DFT results

Q: What does r²SCAN give for tetragonal IrTi8 (space group I4/mmm) (at 12 gigapascals)?
A: The mean atomic volume is 15.2 A^3/atom.